Simulation summary

1. 6-atom W cluster on TiN(111) capped by 1 ML O occupying the N sites of the following layer, most favorable adsorption geometry found, cluster unreacted with the surface: DFT (PBEsol) (remark: the same calculation in r2SCAN+rVV10 missed its lab check; the program warned about an electronic state; an idealized termination) energy cost of splitting off one atom as an isolated adatom 2.03 eV
2. antipolar orthorhombic (Pbca) ZrO2 with Sc on 6.25% of the cation sites, compensating vacancies on 1.56% of the O sites and uncompensated vacancies on 1.56% of the O sites, stress-free, one quasi-random Zr30Sc2O62 cell: r²SCAN+rVV10 (remark: not checked against measurements) shortest pseudocubic lattice parameter 5.031 Å, b_pc (a_pc ≤ b_pc ≤ c_pc) 5.086 Å, maximum pseudocubic lattice parameter 5.247 Å
3. charge-compensated La/Al co-doped polar orthorhombic HfO2 (Pca2_1) with La on 6.25% and Al on 6.25% of cation sites and vacancies on 3.12% of O sites, zero stress, one Hf28La2Al2O62 special quasirandom structure (SQS): DFT (PBEsol) (remark: not checked against measurements; the polar phase is strongly distorted) Hill bulk modulus, B_H 185 GPa, G_H 78 GPa
4. m-phase Hf0.5Zr0.5O2 (P21/c) with a tin content of 12.5% of all cations, zero stress, one Hf14Zr14Sn4O64 special quasirandom structure (SQS): r²SCAN+rVV10 (remark: not checked against measurements) Hill bulk modulus, B_H 174 GPa, G_H 90 GPa